Computed values

rMS-RPBEl predicts that Ti2MnRu [Fm-3m] has a cell volume per atom of 14 Å³ per atom.
GGA-PBEsol gives cubic Pd₇Li [Fm3̄m] (lattice fixed to that of Pd₇Ni) a density of electronic states g(E) within roughly 0.2 eV on either side of the Fermi level of 1.472 states/eV per atom.
TM gives trigonal NbMoSe₃Te [P3m1] (remark: doubtful: it includes the strain energy of another functional's geometry) an E_f of -0.7 eV atom⁻¹.
r2SCAN+rVV10 predicts that Ta2FeCoNi4 [Cmmm] has an E_f of -0.2 eV atom⁻¹.
OFR2 gives L12 Cu3Al [Pm-3m] an E_f of -0.2 eV atom⁻¹. Measurements on Cu3Al (phase not stated) find a formation enthalpy of -16.8 kcal/mol, or -0.182 eV/atom (298 K).
rVV10 predicts that SnBrI3 [P21] (at 2 GPa) has a unit-cell parameter a of 6.818 Å, a lattice parameter b of 6.719 Å, a lattice parameter c of 8.150 Å, a ρ of 5.153 g/cc, an avg. NN distance r_NN of 2.641 Å and a minimum first-shell distance around Br of 2.518 Å.
r2SCAN+D3(BJ)-ATM gives tetragonal SrSc₂S₄ [I422] (lattice fixed to that of SrAl₂S₄) (remark: without LO-TO splitting) a highest Γ-point phonon frequency of 475 cm-1.
r²SCAN gives cubic LiMgPtAs [F4̄3m] (remark: without LO-TO splitting) a highest Γ-point phonon frequency of 336 cm-1.
GGA-PBEsol predicts that cubic AlAu₃ [Pm3̄m] has a lowest Γ-point phonon frequency excluding acoustic modes (imaginary reported as negative) of 47.56 cm-1.
LDA gives trigonal ScGa₅N₆ [P3m1] a computed minimum direct band gap of 2.070 eV.
PBEsol+D3(BJ) predicts that BiInS3 [Cmc21] has an E_f of -0.5 eV atom⁻¹.
GW (G0W0 from PBEsol) gives tetragonal Ta₃Tl [P4/mmm] (at 3 gigapascals) a computed band-gap energy of 0.0 eV.